Simulation summary

| crystal | symmetry | method | remark | mixing energy relative to AgAu3Sb and AgAu3In in the C2/c structure [meV atom⁻¹] |
|---|---|---|---|---|
| Ag2Au6InSb | C2 | r2SCAN-L | doubtful: it includes the strain energy of another functional's geometry | -6.968 |